First-principles data

[r2SCAN+rVV10] FrCsSn2I6 (Fm-3m): crystallographic density Dx = 4.81 g/cm^3, formation energy ΔEcp relative to the most competing phases = 19 meV atom⁻¹
[HSE06 hybrid DFT] Li2HgS2 (P-4m2): calculated minimum direct energy gap = 1.96 eV
[r2SCAN meta-GGA] La2Ag2O5 (Pbam): average volume per atom = 14 Å³/atom
[DFT (PBE)] Co2Si (Pnma): site magnetic moment (max.) = 0.43 μB, saturation magnetisation μ_0M_s = 0.22 T, absolute value of the spin polarization at EF = 4 %, min(E_non-FM) − EFM = 5 meV per magnetic atom